Simulation summary

Calculations on the gas-phase ligand exchange Ni(dmap)2 + Si2H6 → NiH(dmap) + CH3N(CH3)CH2CH(CH3)OSiH2SiH3 (dmap: 1-dimethylamino-2-propoxide) with ωB97M-V//ωB97X-D3(BJ) (remark: not checked against measurements) yield a ΔH of reaction at 298 K of 78.8 kJ/mol, a ΔG of reaction at 100 °C and 1 bar of 55.8 kJ/mol, a ΔG of reaction at 200 °C and 1 bar of 49.5 kJ/mol, a ΔG of reaction at 300 °C and 1 bar of 43.2 kJ/mol and a ΔG of reaction at 400 °C and 1 bar of 36.8 kJ/mol.

With CCSD(T)//ωB97X-D3(BJ), we obtain for the gas-phase ligand exchange InF3 + SiH(CH3)3 → InHF2 + SiF(CH3)3 (remark: not checked against measurements) a ΔH of reaction at 298 K of -136.2 kJ/mol.

Calculations on the formation of SiH2N(CH3)2 and HF from SiH3N(CH3)2 and a free F atom via gas-phase abstraction with ωB97M-V//ωB97X-D3(BJ) yield a ΔH of reaction at 298 K of -185.8 kJ/mol, a ΔG of reaction at 100 °C and 1 bar of -191.6 kJ/mol, a ΔG of reaction at 200 °C and 1 bar of -193.4 kJ/mol, a ΔG of reaction at 300 °C and 1 bar of -195.2 kJ/mol and a ΔG of reaction at 400 °C and 1 bar of -196.9 kJ/mol.

With ωB97M-V//ωB97X-D3(BJ) (ωB97X-V for some structures), we obtain for the gas-phase oxidative addition of H2O to RuCl4 to form RuH(OH)Cl4 (remark: this method missed its lab check on transition metals' reaction enthalpies; a ground state's spin is unsure; a structure keeps a stray imaginary mode; spin-contaminated; a species has a lower, rearranged form; the path may end in a higher isomer of the product) a ΔH of reaction at 298 K of 276.9 kJ/mol, a ΔG of reaction at 100 °C and 1 bar of 315.7 kJ/mol, a ΔG of reaction at 200 °C and 1 bar of 326.1 kJ/mol, a ΔG of reaction at 300 °C and 1 bar of 336.3 kJ/mol and a ΔG of reaction at 400 °C and 1 bar of 346.3 kJ/mol.

Calculations on the gas-phase silylation MoOF4 + SiHCl3 → MoO(SiCl3)F3 + HF with PW6B95-D3(BJ)//ωB97X-D3(BJ) (remark: not checked against measurements) yield a ΔH of reaction at 298 K of 90.5 kJ/mol.

Calculations on the homogeneous gas-phase protolytic reaction between Ti(CH3O)2I2 and CH3OH producing Ti(CH3O)3I and HI with r²SCAN-D4//ωB97X-D3(BJ) (remark: the same calculation in ωB97M-V missed its lab check on transition metals' reaction enthalpies) yield a ΔH of reaction at 298 K of 2.4 kJ/mol.

With PBE0-D3(BJ)//ωB97X-D3(BJ), we obtain for the gas-phase oxidative addition Ir(EtCp)(CO) + CH4 → IrH(EtCp)(CH3)(CO) (remark: the same calculation in ωB97M-V missed its lab check on transition metals' reaction enthalpies; strong spin-orbit coupling is left out) a ΔH of reaction at 298 K of -159.2 kJ/mol.

With ωB97M-V//ωB97X-D3(BJ), we obtain for the gas-phase reaction Ta(N(CH3)2)5 + SiH3OH → Ta(N(CH3)2)4(OSiH3) + HN(CH3)2 (second reactant: a molecular model of a lone silanol, in its smallest model; surface modeled: silica) (remark: not checked against measurements) a ΔH of reaction at 298 K of -81.8 kJ/mol, a ΔG of reaction at 100 °C and 1 bar of -90.4 kJ/mol, a ΔG of reaction at 200 °C and 1 bar of -91.5 kJ/mol, a ΔG of reaction at 300 °C and 1 bar of -92.3 kJ/mol and a ΔG of reaction at 400 °C and 1 bar of -92.8 kJ/mol.

With r²SCAN-D4//ωB97X-D3(BJ), we obtain for the gas-phase insertion SiHCl3 + SiHCl → SiH2ClSiCl3 a ΔH of reaction at 298 K of -202.9 kJ/mol.

Calculations on the homogeneous gas-phase protolytic reaction between TaF4I and HI producing TaF3I2 and HF with PW6B95-D3(BJ)//ωB97X-D3(BJ) (remark: the same calculation in ωB97M-V missed its lab check on transition metals' reaction enthalpies) yield a ΔH of reaction at 298 K of 40.7 kJ/mol.

With PBE0-D3(BJ)//ωB97X-D3(BJ), we obtain for the vapor-phase conversion of RuCl4 and Al(C2H5)3 into Ru(C2H5)Cl3 and Al(C2H5)2Cl by exchange of ligands (remark: not checked against measurements; a ground state's spin is unsure) a ΔH of reaction at 298 K of -159.9 kJ/mol.

Calculations on the gas-phase protolysis RuOF4 + HBr → RuOBrF3 + HF with CCSD(T)//ωB97X-D3(BJ) (remark: the same calculation in ωB97M-V missed its lab check on transition metals' reaction enthalpies) yield a ΔH of reaction at 298 K of -67.2 kJ/mol.

Calculations on the insertion ReCl5(g) + SiH2(g) → Re(SiH2Cl)Cl4(g) with CCSD(T)//ωB97X-D3(BJ) (remark: the same calculation in ωB97M-V missed its lab check on transition metals' reaction enthalpies; strong spin-orbit coupling is left out; the bond is only partly broken in the product) yield a ΔH of reaction at 298 K of -280.8 kJ/mol.

Calculations on the bimolecular gas-phase abstraction step CH3 + Ga(C2H5)3 → CH4 + Ga(CH3CH)(C2H5)2 with r²SCAN-D4//ωB97X-D3(BJ) yield a ΔH of reaction at 298 K of -48.6 kJ/mol.

Calculations on the protonolysis reaction RhCl(CO)2 + CH3C(O)OH → Rh(CH3C(O)O)(CO)2 + HCl in the gas phase with PBE0-D3(BJ)//ωB97X-D3(BJ) (remark: the same calculation in ωB97M-V missed its lab check on transition metals' reaction enthalpies) yield a ΔH of reaction at 298 K of -32.2 kJ/mol.

Calculations on the vapor-phase conversion of RuH2Cl2 and SiH4 into RuH3Cl and SiH3Cl by exchange of ligands with r²SCAN-D4//ωB97X-D3(BJ) (remark: not checked against measurements; a species has a lower, rearranged form; a species is a high-lying singlet, not what would really form) yield a ΔH of reaction at 298 K of 58.8 kJ/mol.

With CCSD(T)//ωB97X-D3(BJ), we obtain for the homogeneous gas-phase protolytic reaction between SiHCl2F and HF producing SiCl2F2 and H2 a ΔH of reaction at 298 K of -132.2 kJ/mol.

With PW6B95-D3(BJ)//ωB97X-D3(BJ), we obtain for the gas-phase ligand exchange Ni(tmeda)Cl2 + SiH3N(CH3)2 → Ni(N(CH3)2)(tmeda)Cl + SiH3Cl (tmeda: tetramethylethylenediamine) (remark: not checked against measurements) a ΔH of reaction at 298 K of 106.8 kJ/mol.

With ωB97M-V//ωB97X-D3(BJ), we obtain for the gas-phase abstraction Al(CH3)2Cl + O → Al(CH2)(CH3)Cl + OH a ΔH of reaction at 298 K of -15.9 kJ/mol, a ΔG of reaction at 100 °C and 1 bar of -24.5 kJ/mol, a ΔG of reaction at 200 °C and 1 bar of -27.4 kJ/mol, a ΔG of reaction at 300 °C and 1 bar of -30.5 kJ/mol and a ΔG of reaction at 400 °C and 1 bar of -33.7 kJ/mol.

With PBE0-D3(BJ)//ωB97X-D3(BJ), we obtain for the vapor-phase conversion of WH3(O)F and BH3 into WH4(O) and BH2F by exchange of ligands (remark: not checked against measurements) a ΔH of reaction at 298 K of 45.8 kJ/mol.

With rev-vdW-DF2//PBE0-D3(BJ), we obtain for the gas-phase reaction CHCCHCCO → CHCCHC + CO (remark: not checked against measurements; a species has a lower, rearranged form) a molar reaction enthalpy at 298 K of 424.2 kJ/mol.

With PW6B95-D3(BJ)//ωB97X-D3(BJ), we obtain for the vapor-phase conversion of SiHF3 and AlH3 into SiH2F2 and AlH2F by exchange of ligands (remark: not checked against measurements) a ΔH of reaction at 298 K of -29.9 kJ/mol.

Calculations on Ru(cod)(CO)2 + CH4 → RuH(CH3)(cod)(CO)2 (gas phase, oxidative addition) (cod: 1,5-cyclooctadiene) with ωB97M-V//ωB97X-D3(BJ) (remark: this method missed its lab check on transition metals' reaction enthalpies) yield a ΔH of reaction at 298 K of -14.4 kJ/mol, a ΔG of reaction at 100 °C and 1 bar of 42.1 kJ/mol, a ΔG of reaction at 200 °C and 1 bar of 57.3 kJ/mol, a ΔG of reaction at 300 °C and 1 bar of 72.3 kJ/mol and a ΔG of reaction at 400 °C and 1 bar of 87.1 kJ/mol.

Calculations on the gas-phase ligand exchange RhCl(CO)2 + Ga(CH3)3 → Rh(CH3)(CO)2 + Ga(CH3)2Cl with PBE0-D3(BJ)//ωB97X-D3(BJ) (remark: not checked against measurements) yield a ΔH of reaction at 298 K of -11.5 kJ/mol.